DFT results

Q: What does DFT (PBEsol) give for the (11-20) surface of SrGeTeO6 (space group P312) (7.6 Å film)?
A: The ionization potential is 6.8 eV.

Q: What does HISS give for a two-dimensional crystal of arsenic triselenide (space group P-3m1) (1L)?
A: The ionization potential is 5.8 eV.

Q: What does TASK give for SrPdF6(11-20) surface (space group R-3m) (14.5 Å thin film)?
A: The ionization potential is 8.8 eV.

Q: What does r2SCAN meta-GGA give for ordered TlCl0.6Br0.4(0 1 0) surface (space group C2/m) (8.8 Å thin film)?
A: The ionization potential is 5.6 eV.

Task: estimate the r2SCAN+D3(BJ) result for a sheet of kermesite (Sb2OS2) (space group P-1) (2 layers).
Answer: ionization potential 5.5 eV

Task: estimate the r2SCAN meta-GGA result for K2TlVSe4(0 0 1) surface (space group I-42m) (11.4 Å thin film).
Answer: ionization potential 5.6 eV

Task: estimate the r2SCAN meta-GGA result for Ga3Al2PSb4(11-20) surface (space group R3m) (8.5 Å thin film).
Answer: ionization potential 5.0 eV

Task: estimate the r2SCAN meta-GGA result for K2PbSeTe(0 1 0) surface (space group P2_1/m) (6.8 Å thin film).
Answer: ionization potential 4.0 eV

Q: What does sX-LDA give for Ga3AlBAs5(0 1 0) surface (space group Cm) (5.8 Å thin film)?
A: The ionization potential is 5.6 eV.

Q: What does HSE06 hybrid DFT give for the (110) surface of K2MnH6 (space group Fm-3m) (8.6 Å film)?
A: The ionization potential is 6.3 eV.

Task: estimate the HSE06 hybrid DFT result for NaCuZrTe3(1 0 0) surface (space group Pnma) (7.4 Å thin film).
Answer: ionization potential 3.9 eV

Q: What does HSE06 hybrid DFT give for the (010) surface of FeCr2Se4 (space group C2/m) (7.2 Å film)?
A: The ionization potential is 5.5 eV.

Task: estimate the r2SCAN meta-GGA result for ordered HgSe0.5Te0.5(1 1 0) surface (space group Pmn2_1) (12.0 Å thin film) (remark: doubtful: the cells may differ in a second way, such as a distortion that only some of them made, so their differences needn't come from the stated change).
Answer: ionization potential 5.6 eV

Task: estimate the HSEsol result for the (010) surface of BaSnS3 (space group Pnma) (5.9 Å film).
Answer: ionization potential 6.3 eV

Q: What does DFT-LDA give for the (100) surface of CsSbF4 (space group C2) (11.3 Å film)?
A: The ionization potential is 6.8 eV.

Q: What does DFT (PBEsol) give for Cd2Hg2ZnS5(0 1 0) surface (space group Cm) (4.1 Å thin film)?
A: The ionization potential is 5.8 eV.